Computed values

Formula, System, Functional, Remark, Work function of the bare surface [eV]
bare Cu(100), "ordered monolayer of the phosphonic acid C10H6F17O3P (R-PO(OH)2 → RPO3H* + ½ H2, R = 1H,1H,2H,2H-perfluorodecyl), 3.16 molecules per nm², 1 per cell", optB88-vdW on rev-vdW-DF2 geometries, not checked against measurements; noisy by about 0.05 eV, 4.85
unmodified ruthenium (0001), "ordered monolayer of the carboxylic acid C12H24O3 (R-COOH → RCOO* + ½ H2, R = 11-hydroxyundecyl), molecular coverage 3.97 nm⁻², 1 per periodic cell", optB88-vdW on rev-vdW-DF2 geometries, not checked against measurements; noisy by about 0.05 eV, 5.32
unmodified molybdenum (110), "ordered monolayer of the carboxylic acid C12H24O3 (R-COOH → RCOO* + ½ H2, R = 11-hydroxyundecyl), molecular coverage 4.77 nm⁻², 1 per periodic cell", r2SCAN+rVV10 on rev-vdW-DF2 geometries, not checked against measurements, 4.76
bare W(110), "ordered monolayer of the carboxylic acid C19H38O2 (R-COOH → RCOO* + ½ H2, R = octadecyl), 3.54 molecules per nm², 1 per cell", rev-vdW-DF2, not checked against measurements, 5.07
unmodified gold (111), "ordered monolayer of the thiol C11H25NS (R-SH → RS* + ½ H2, R = 11-aminoundecyl), molecular coverage 4.58 nm⁻², 1 per periodic cell", rev-vdW-DF2, not checked against measurements; without the herringbone reconstruction, 5.44
unmodified silver (111), "ordered monolayer of the thiol C12H26S (R-SH → RS* + ½ H2, R = dodecyl), molecular coverage 4.63 nm⁻², 1 per periodic cell", BEEF-vdW on rev-vdW-DF2 geometries, not checked against measurements, 4.65
unmodified cobalt (0001), "ordered monolayer of the sulfonic acid C12H26O3S (R-SO3H → RSO3* + ½ H2, R = dodecyl), molecular coverage 3.17 nm⁻², 1 per periodic cell", optB88-vdW on rev-vdW-DF2 geometries, not checked against measurements; noisy by about 0.05 eV, 5.24
unmodified iridium (111), "ordered monolayer of the thiol C4H10S (R-SH → RS* + ½ H2, R = butyl), molecular coverage 5.24 nm⁻², 1 per periodic cell", rev-vdW-DF2, not checked against measurements, 5.79